| Crystal | Space group | Method | Result |
|---|---|---|---|
| Fe6AlSi | Cmmm | r2SCAN meta-GGA | closest Fe–Al contact distance 2.53 Å; smallest iron–iron separation d_min 2.53 Å; closest Fe–Si contact distance 2.53 Å |
| CaCoP | P2_13 | r2SCAN meta-GGA | lightness (L*) 78; CIELAB a* -4; yellowness (b*) -2; C* 4 |
| MoPt2Au | P4/mmm | r2SCAN meta-GGA | rigidity modulus 71.1 GPa; E 193 GPa; Poisson's ratio (μ) 0.36; D_calc 17.9 g/cm^3; B 227 GPa; elastic anisotropy index Aᵁ 0.34 |
| ScTaFe2 | Fm-3m | r2SCAN meta-GGA | elastic modulus c11 260 GPa; elastic modulus c12 43.9 GPa; elastic modulus c44 68.5 GPa |